compound; symmetry; method; lattice constant a [Å]; lattice constant b [Å]; lattice constant c [Å]; density [g/cm³]; mean distance to the nearest neighbour [Å]
FeCo2Pd; Pmm2, no. 25; GGA-PBEsol; 2.588; 4.131; 4.403; 9.879; 2.492